DFT results

compound; space group; system; theory; remark; result
RbMgN3O6; R3; constrained to the CsMgN3O6 lattice; HSE06+BSE; -; "E_B of the lowest-lying direct exciton 3.953 eV; E_opt (first bright exciton) 3.317 eV"
Rb2LiLuF6 (rubidium lithium lutetium fluoride); Fm-3m; -; HSE06+BSE; doubtful; "E_B of the lowest-lying direct exciton 3.869 eV; E_opt (first bright exciton) 5.535 eV; refractive index at λ = 589 nm from the Bethe–Salpeter equation 1.527"
SrCaHf3O8 (strontium calcium hafnium oxide); Cm; -; HSE06+BSE; -; "E_B of the lowest-lying direct exciton 0.877 eV; E_opt (first bright exciton) 5.232 eV; refractive index at λ = 589 nm from the Bethe–Salpeter equation 2.002"
Na3TaSSe3; R3m; -; HSE06+BSE; -; "E_B of the lowest-lying direct exciton 2.349 eV; E_opt (first bright exciton) 1.855 eV"